{"compound": "reaction AsCl2(NiPr2)(g) → AsCl(NiPr2)(g) + Cl(g)", "method": "ωB97M-V//ωB97X-D3(BJ)", "remark": "not checked against measurements", "bond dissociation energy at 0 K [eV]": 3.34}
{"compound": "the gas-phase dissociation MoF5(NiPr2) → MoF5 + NiPr2", "method": "B2GP-PLYP-D3(BJ)//ωB97X-D3(BJ)", "remark": "not checked against measurements", "bond dissociation energy at 0 K [eV]": 2.39}
{"compound": "the gas-phase dissociation MoCpMe(CO) → MoCpMe + CO", "method": "CCSD(T)//ωB97X-D3(BJ)", "remark": "not checked against measurements; some of this molecule's thresholds have a large triples correction; a ground state's spin is unsure", "bond dissociation energy at 0 K [eV]": 1.52}
{"compound": "the gas-phase dissociation La(SiMe3)Cl2 → La(SiMe3)Cl + Cl", "method": "ωB97M-V//ωB97X-D3(BJ)", "remark": "not checked against measurements", "bond dissociation energy at 0 K [eV]": 5.64}